[DFT (r2SCAN)] Sc5As4Te in Immm: Wulff shape elongation = 1.11, equilibrium crystal shape (ECS) flatness = 1.024, fractional area of the dominant set of symmetry-equivalent faces on the Wulff polyhedron = 53 %, weighted surface energy γ̄ (Wulff shape) = 0.64 J m⁻², formation energy at a particle size of 5 nm = -1.428 eV per atom, sphericity of the equilibrium crystal shape = 0.83
[r²SCAN+rVV10] Mg4Na3Sn4 in #71 (remark: with most of the surface rearranged): Wulff shape elongation = 1.01, equilibrium crystal shape (ECS) flatness = 1.029, fractional area of the dominant set of symmetry-equivalent faces on the Wulff polyhedron = 30 %, weighted surface energy γ̄ (Wulff shape) = 0.59 J m⁻², formation energy at a particle size of 5 nm = -0.100 eV per atom, sphericity of the equilibrium crystal shape = 0.94
[DFT (r2SCAN)] In6O12Re in #148: Wulff shape elongation = 1.07
[DFT (r2SCAN)] o-MAX AlC2Mo2Ti: Wulff shape elongation = 1.28, equilibrium crystal shape (ECS) flatness = 1, fractional area of the dominant set of symmetry-equivalent faces on the Wulff polyhedron = 46 %, weighted surface energy γ̄ (Wulff shape) = 2.25 J m⁻², formation energy at a particle size of 5 nm = -0.298 eV per atom, sphericity of the equilibrium crystal shape = 0.92
[r²SCAN+U] Ni3V2O8 in Cmce: Wulff shape elongation = 1.088, equilibrium crystal shape (ECS) flatness = 1.04, fractional area of the dominant set of symmetry-equivalent faces on the Wulff polyhedron = 37 %, weighted surface energy γ̄ (Wulff shape) = 1.08 J m⁻², formation energy at a particle size of 5 nm = -1.804 eV per atom, sphericity of the equilibrium crystal shape = 0.95
[DFT (r2SCAN)] Cu8Mn in #139: Wulff shape elongation = 1, equilibrium crystal shape (ECS) flatness = 1.014, weighted surface energy γ̄ (Wulff shape) = 1.60 J m⁻², formation energy at a particle size of 5 nm = 0.152 eV per atom, sphericity of the equilibrium crystal shape = 0.94
[r²SCAN+rVV10] GeScSi in #63 (remark: with most of the surface rearranged): Wulff shape elongation = 1.04, equilibrium crystal shape (ECS) flatness = 1.02, fractional area of the dominant set of symmetry-equivalent faces on the Wulff polyhedron = 38 %, weighted surface energy γ̄ (Wulff shape) = 1.30 J m⁻², formation energy at a particle size of 5 nm = -0.396 eV per atom, sphericity of the equilibrium crystal shape = 0.95
[r²SCAN+rVV10] Sc3Sb2Se in Immm: Wulff shape elongation = 1.01, equilibrium crystal shape (ECS) flatness = 1.01, weighted surface energy γ̄ (Wulff shape) = 0.69 J m⁻², formation energy at a particle size of 5 nm = -1.216 eV per atom, sphericity of the equilibrium crystal shape = 0.81
[r²SCAN+rVV10] In2IrNd in #63: Wulff shape elongation = 1.01, equilibrium crystal shape (ECS) flatness = 1.109, fractional area of the dominant set of symmetry-equivalent faces on the Wulff polyhedron = 33 %, weighted surface energy γ̄ (Wulff shape) = 1.27 J m⁻², formation energy at a particle size of 5 nm = -0.434 eV per atom, sphericity of the equilibrium crystal shape = 0.95
[DFT (r2SCAN)] AlEuF5 in #71: Wulff shape elongation = 1.08, equilibrium crystal shape (ECS) flatness = 1.52, fractional area of the dominant set of symmetry-equivalent faces on the Wulff polyhedron = 52 %, weighted surface energy γ̄ (Wulff shape) = 0.498 J m⁻², formation energy at a particle size of 5 nm = -3.860 eV per atom, sphericity of the equilibrium crystal shape = 0.89
[DFT (r2SCAN)] Ba2Cu4ThO8 in Cmmm: Wulff shape elongation = 1.06, equilibrium crystal shape (ECS) flatness = 1.36, fractional area of the dominant set of symmetry-equivalent faces on the Wulff polyhedron = 34 %, weighted surface energy γ̄ (Wulff shape) = 0.814 J m⁻², formation energy at a particle size of 5 nm = -1.920 eV per atom, sphericity of the equilibrium crystal shape = 0.91
[DFT (r2SCAN)] IrNaO6Sr2 in #14: Wulff shape elongation = 1.03, equilibrium crystal shape (ECS) flatness = 1.074, fractional area of the dominant set of symmetry-equivalent faces on the Wulff polyhedron = 19 %, weighted surface energy γ̄ (Wulff shape) = 0.84 J m⁻², formation energy at a particle size of 5 nm = -1.863 eV per atom, sphericity of the equilibrium crystal shape = 0.93